{"formula": "CF₂ on bare TiO₂ anatase (101)", "case": "adsorbed without dissociation, 0.86/nm²", "xc": "ωB97M-V//r2SCAN+rVV10", "remark": "not checked against measurements; at best metastable, as a reacted form is lower in r2SCAN+rVV10", "E_ads (negative for stable adsorption) [eV]": -1.36}